At the DFT-r2SCAN level, a Ga atom (neighbours O at 1.82, 1.84, 1.86 and 1.89 Å; nearest metal Zn at 2.94 Å) in amorphous phase of In-Ga-Zn-O with 2:1:3 cation stoichiometry (defect-free, quenched sample 3) (remark: not checked against measurements; a learned potential made the glass) shows a Ga 1s binding energy shift in the initial-state approximation, relative to the Ga mean in the pristine film of 0.26 eV.
According to DFT-r2SCAN, a Ga atom (bonded to 4 O; 3.27 Å from the defect) at an O vacancy holding one H (charge +1; as H on metal; the missing O was bonded to 3 Ga; nearest metals Ga at 2.0 Å, Ga at 2.0 Å, Ga at 2.2 Å, Ga at 3.1 Å and Ga at 3.3 Å) in amorphous Ga2O3 (a-Ga2O3) (remark: not checked against measurements; a learned potential made the glass; without the cell's charged background, about 0.2 eV higher per unit of positive charge; with the core hole its sign may differ) has a Ga 1s binding energy shift in the initial-state approximation, relative to the Ga mean in the pristine film of 0.45 eV and an initial-state Ga 1s core-level binding energy shift relative to the same atom in the defect-free structure of 0.16 eV.
At the DFT-r2SCAN level, a Ga atom (bonded to 5 O; 3.84 Å from the defect) at an O vacancy holding one H (charge -1; as H on metal; the missing O was bonded to 1 In, 1 Ga and 1 Zn; nearest metals Ga at 1.8 Å, Zn at 1.9 Å, Zn at 2.5 Å, In at 2.7 Å and Ga at 3.6 Å) in amorphous phase of In-Ga-Zn-O with 2:1:2 cation stoichiometry (remark: not checked against measurements; a learned potential made the glass; it may ionize in a larger cell; metals trap two of the electrons, and in HSE06 such forms are almost never as stable as charge +1; without the cell's charged background, about 0.2 eV higher per unit of positive charge; with the core hole its sign may differ) shows a Ga 1s binding energy shift in the initial-state approximation, relative to the Ga mean in the pristine film of -0.01 eV and an initial-state Ga 1s core-level binding energy shift relative to the same atom in the defect-free structure of -0.15 eV.
According to DFT-r2SCAN, a Ga atom (bonded to 5 O; 4.00 Å from the defect) at interstitial H (charge -1; as H on metal; nearest metals Zn at 1.6 Å, Ga at 2.1 Å, Ga at 2.4 Å, Zn at 3.0 Å and Zn at 3.1 Å) in amorphous oxide of Ga and Zn in the atomic ratio 1:1 (remark: not checked against measurements; a learned potential made the glass; usually not the lowest form at this charge; without the cell's charged background, about 0.2 eV higher per unit of positive charge; with the core hole its sign may differ) has a Ga 1s binding energy shift in the initial-state approximation, relative to the Ga mean in the pristine film of -0.29 eV and an initial-state Ga 1s core-level binding energy shift relative to the same atom in the defect-free structure of 0.00 eV.
According to DFT-r2SCAN, a Ga atom (bonded to 4 O; 3.64 Å from the defect) at interstitial H (charge +1; as a hydroxyl; nearest metals Ga at 2.3 Å, In at 2.6 Å, In at 2.8 Å, Ga at 3.1 Å and In at 3.2 Å) in amorphous phase of In-Ga-Zn-O with 2:1:1 cation stoichiometry (remark: not checked against measurements; a learned potential made the glass; includes a lasting rearrangement of the glass; without the cell's charged background, about 0.2 eV higher per unit of positive charge; with the core hole its sign may differ) has a Ga 1s binding energy shift in the initial-state approximation, relative to the Ga mean in the pristine film of -0.32 eV and an initial-state Ga 1s core-level binding energy shift relative to the same atom in the defect-free structure of -0.05 eV.
At the DFT-r2SCAN level, a Ga atom (bonded to 4 O; to 5 O without the defect; 2.22 Å from the defect) at an O vacancy (charge +2; the missing O was bonded to 2 In and 1 Ga; nearest metals Ga at 2.2 Å, In at 2.5 Å, Ga at 2.5 Å, In at 2.9 Å and In at 3.5 Å) in amorphous oxide of In and Ga in the atomic ratio 1:2 (remark: not checked against measurements; a learned potential made the glass; without the cell's charged background, about 0.2 eV higher per unit of positive charge; with the core hole its sign may differ) shows a Ga 1s binding energy shift in the initial-state approximation, relative to the Ga mean in the pristine film of -0.10 eV and an initial-state Ga 1s core-level binding energy shift relative to the same atom in the defect-free structure of 0.18 eV.
At the DFT-r2SCAN level, a Ga atom (bonded to 4 O; 3.93 Å from the defect) at an O vacancy (charge 0; the missing O was bonded to 2 Ga and 1 Zn; nearest metals Ga at 0.9 Å, Ga at 2.0 Å, Zn at 2.2 Å, Zn at 2.9 Å and Ga at 3.2 Å) in amorphous phase of In-Ga-Zn-O with 2:3:1 cation stoichiometry (remark: not checked against measurements; a learned potential made the glass; includes a lasting rearrangement of the glass; with the core hole its sign may differ) shows a Ga 1s binding energy shift in the initial-state approximation, relative to the Ga mean in the pristine film of -0.36 eV and an initial-state Ga 1s core-level binding energy shift relative to the same atom in the defect-free structure of 0.22 eV.
At the DFT-r2SCAN level, a Ga atom (bonded to 4 O; 3.07 Å from the defect) at an O vacancy (charge +2; the missing O was bonded to 2 In, 1 Ga and 1 Zn; nearest metals In at 2.5 Å, Zn at 2.5 Å, In at 2.6 Å, Ga at 3.1 Å and Ga at 3.1 Å) in amorphous phase of In-Ga-Zn-O with 3:2:1 cation stoichiometry (remark: not checked against measurements; a learned potential made the glass; without the cell's charged background, about 0.2 eV higher per unit of positive charge; with the core hole its sign may differ) shows a Ga 1s binding energy shift in the initial-state approximation, relative to the Ga mean in the pristine film of -0.06 eV and an initial-state Ga 1s core-level binding energy shift relative to the same atom in the defect-free structure of -0.02 eV.
At the DFT-r2SCAN level, a Ga atom (bonded to 5 O; 3.96 Å from the defect) at an O vacancy holding two H (charge +2; as one H on metal and a hydroxyl; the missing O was bonded to 2 Ga and 1 Zn; nearest metals Ga at 1.8 Å, Ga at 2.1 Å, Zn at 2.5 Å, Ga at 2.9 Å and Ga at 3.1 Å) in amorphous Ga-Zn oxide (Ga:Zn = 5:1) (remark: not checked against measurements; a learned potential made the glass; without the cell's charged background, about 0.2 eV higher per unit of positive charge; with the core hole its sign may differ) shows a Ga 1s binding energy shift in the initial-state approximation, relative to the Ga mean in the pristine film of 0.10 eV and an initial-state Ga 1s core-level binding energy shift relative to the same atom in the defect-free structure of 0.00 eV.
According to DFT-r2SCAN, a Ga atom (bonded to 4 O; 2.63 Å from the defect) at an O vacancy (charge 0; the missing O was bonded to 2 Ga and 1 Zn; nearest metals Ga at 1.6 Å, Zn at 1.7 Å, Ga at 2.2 Å, Ga at 2.6 Å and In at 3.3 Å) in amorphous phase of In-Ga-Zn-O with 1:4:1 cation stoichiometry (remark: not checked against measurements; a learned potential made the glass; with the core hole its sign may differ) has a Ga 1s binding energy shift in the initial-state approximation, relative to the Ga mean in the pristine film of 0.21 eV and an initial-state Ga 1s core-level binding energy shift relative to the same atom in the defect-free structure of -0.02 eV.
According to DFT-r2SCAN, a Ga atom (bonded to 4 O; 3.30 Å from the defect) at an O vacancy (charge 0; the missing O was bonded to 1 In and 2 Ga; nearest metals Ga at 1.3 Å, Ga at 1.8 Å, In at 2.4 Å, Ga at 3.3 Å and Ga at 3.6 Å) in amorphous oxide of In and Ga in the atomic ratio 1:5 (remark: not checked against measurements; a learned potential made the glass; with the core hole its sign may differ) has a Ga 1s binding energy shift in the initial-state approximation, relative to the Ga mean in the pristine film of -0.62 eV and an initial-state Ga 1s core-level binding energy shift relative to the same atom in the defect-free structure of 0.11 eV.
At the DFT-r2SCAN level, a Ga atom (bonded to 6 O; to 5 O without the defect; 2.40 Å from the defect) at interstitial H (charge +1; as a hydroxyl; nearest metals Ga at 2.4 Å, Zn at 2.4 Å, Zn at 2.7 Å, In at 3.0 Å and In at 3.2 Å) in amorphous In-Ga-Zn oxide (In:Ga:Zn = 3:1:1) (remark: not checked against measurements; a learned potential made the glass; without the cell's charged background, about 0.2 eV higher per unit of positive charge; with the core hole its sign may differ) shows a Ga 1s binding energy shift in the initial-state approximation, relative to the Ga mean in the pristine film of 0.30 eV and an initial-state Ga 1s core-level binding energy shift relative to the same atom in the defect-free structure of 0.28 eV.
At the DFT-r2SCAN level, a Ga atom (bonded to 4 O; 3.33 Å from the defect) at interstitial H (charge -1; as H on metal; nearest metals Zn at 1.6 Å, Zn at 1.7 Å, Zn at 2.8 Å, Zn at 2.8 Å and Ga at 2.9 Å) in amorphous phase of In-Ga-Zn-O with 1:3:6 cation stoichiometry (remark: not checked against measurements; a learned potential made the glass; usually not the lowest form at this charge; includes a lasting rearrangement of the glass; without the cell's charged background, about 0.2 eV higher per unit of positive charge; with the core hole its sign may differ) shows a Ga 1s binding energy shift in the initial-state approximation, relative to the Ga mean in the pristine film of 0.07 eV and an initial-state Ga 1s core-level binding energy shift relative to the same atom in the defect-free structure of -0.20 eV.
At the DFT-r2SCAN level, a Ga atom (bonded to 4 O; 3.86 Å from the defect) at an O vacancy (charge 0; the missing O was bonded to 4 Zn; nearest metals Zn at 1.6 Å, Zn at 1.9 Å, Zn at 1.9 Å, Zn at 3.0 Å and In at 3.6 Å) in amorphous phase of In-Ga-Zn-O with 1:1:4 cation stoichiometry (remark: not checked against measurements; a learned potential made the glass; with the core hole its sign may differ) shows a Ga 1s binding energy shift in the initial-state approximation, relative to the Ga mean in the pristine film of -0.29 eV and an initial-state Ga 1s core-level binding energy shift relative to the same atom in the defect-free structure of 0.06 eV.
At the DFT-r2SCAN level, a Ga atom (bonded to 4 O; to 5 O without the defect; 2.27 Å from the defect) at an O vacancy with one H 3.1 Å away (charge -1; as H on metal; the missing O was bonded to 1 In, 2 Ga and 1 Zn; the metals nearest to the vacant site are Zn at 1.6 Å, In at 2.0 Å, Ga at 2.3 Å, In at 3.2 Å and Ga at 3.4 Å) in amorphous InGaZnO4 with a low mass density of 5.24 g cm⁻³ (remark: not checked against measurements; a learned potential made the glass; it may ionize in a larger cell; metals trap two of the electrons, and in HSE06 such forms are almost never as stable as charge +1; without the cell's charged background, about 0.2 eV higher per unit of positive charge; with the core hole its sign may differ) shows a Ga 1s binding energy shift in the initial-state approximation, relative to the Ga mean in the pristine film of -0.10 eV and an initial-state Ga 1s core-level binding energy shift relative to the same atom in the defect-free structure of 0.47 eV.
According to DFT-r2SCAN, a Ga atom (bonded to 4 O; 3.16 Å from the defect) at an O vacancy holding one H (charge +1; as H on metal; the missing O was bonded to 2 Ga and 1 Zn; nearest metals Ga at 1.8 Å, Zn at 2.1 Å, Ga at 2.7 Å, Ga at 3.6 Å and Ga at 3.6 Å) in amorphous oxide of Ga and Zn in the atomic ratio 2:1 (remark: not checked against measurements; a learned potential made the glass; without the cell's charged background, about 0.2 eV higher per unit of positive charge; with the core hole its sign may differ) has a Ga 1s binding energy shift in the initial-state approximation, relative to the Ga mean in the pristine film of 0.51 eV and an initial-state Ga 1s core-level binding energy shift relative to the same atom in the defect-free structure of 0.36 eV.